Computed values

Compound; Case; Functional; Remark; Result
amorphous HfO2 with 6.7×10¹⁴ OH/cm²; "reaction O-[C6H12BO2]* + HfCl4 → O-HfCl3* + [C6H12BO2]Cl at a full inhibitor layer of pinacolborane (bound by HBpin + H* → BC6H12O2* + H2; 3.3 per nm²), supercell area of 1.19 nm²"; optB88-vdW//r²SCAN+rVV10; "not checked against measurements; a surface atom is drawn up, over an unknown barrier; includes a rearrangement of the surface; one patch of a glass that a learned potential made; other bonds change too"; "reaction energy (from the separated reactants to the adsorbed products) -0.13 eV; reaction energy (from the separated reactants to the separated products) 0.20 eV"
amorphous SiO2 with 4.1×10¹⁴ OH/cm²; "reaction O-H* + Ru(EtCp)2 → O-Ru(EtCp)* + EtCpH (Ru(EtCp)2 = bis(ethylcyclopentadienyl)ruthenium) at a full inhibitor layer of phenylphosphonic acid (bound by PhPO3H2 + OH* → PC6H6O3* + H2O; 3.4 per nm²), 1.45 nm² surface unit cell, gas-phase pressure of 10 Pa"; transition-state theory on r²SCAN+rVV10; "not checked against measurements; a structure isn't fully relaxed; from a constrained structure, not a true saddle; one patch of a glass that a learned potential made; the final products' energy is unknown; the slab has a lower form; with estimated vibrations"; "log10 of the net rate per site in s⁻¹, ignoring competing reactions (150 °C) -115.5; log10 of the net rate per site in s⁻¹, ignoring competing reactions (250 °C) -94.0; log10 of the net rate per site in s⁻¹, ignoring competing reactions (350 °C) -79.4"
bare tungsten(110); "reaction SiH2(NEt2)2 → SiH2(NEt2)* + NEt2* (SiH2(NEt2)2 = bis(diethylamino)silane) at a full inhibitor layer of aniline (bound by aniline → C6H6N* + ½ H2; 2.7 per nm²), supercell area of 1.48 nm²"; r²SCAN+rVV10; the inhibitors move aside, over an unknown barrier; "Bader charge of the reacting Si atom at the transition state 1.54 e; Bader charge of the reacting N atom at the transition state -1.15 e"
bare TiN(100); "reaction [C4H9S]* + GaMe3 → Me* + [C4H9S]GaMe2 (GaMe3 = trimethylgallium) at a full inhibitor layer of butanethiol (bound by BuSH → C4H9S* + ½ H2; 5.6 per nm²), less one molecule per cell,, 1.78 nm² cell, gas at 10 Pa"; transition-state theory on rev-vdW-DF2//r²SCAN+rVV10; "not checked against measurements; from a constrained structure, not a true saddle; the products lie above the transition state; the reference layer relaxed to a lower form; the top may be a constrained point on the way into the layer; with estimated vibrations"; "Arrhenius activation energy of the reaction from the adsorbed state (250 °C) 1.16 eV; log10 of the rate constant of the reaction from the adsorbed state in s⁻¹ (250 °C) 0.9; log10 of the reaction probability per collision (250 °C) -13.8"
bare ruthenium(0001); "reaction [C7H5O2]* + Ru(tmm)(CO)3 → [C7H5O2]Ru(tmm)(CO)2* + CO (Ru(tmm)(CO)3 = tricarbonyl(trimethylenemethane)ruthenium) at a full inhibitor layer of benzoic acid (bound by PhCOOH → C7H5O2* + ½ H2; 1.9 per nm²), supercell area of 1.57 nm²"; r²SCAN+rVV10; "not checked against measurements; an unconfirmed saddle"; "transition-state energy (relative to the separated reactants) 1.21 eV; activation barrier (from the adsorbed state) 1.87 eV"
bare copper(111); "bis(ethylcyclopentadienyl)ruthenium adsorbed on a full inhibitor layer of (dimethylamino)dimethyl(octyl)silane (bound by SiMe2(nOct)(NMe2) → SiC12H28N* + ½ H2; 1.3 per nm²), 1.48 nm² surface unit cell, gas-phase pressure of 10 Pa"; transition-state theory on rev-vdW-DF2//r²SCAN+rVV10; "not checked against measurements; with estimated vibrations"; log10 of the equilibrium fractional coverage by the intact molecule, ignoring reactions (250 °C) -8.7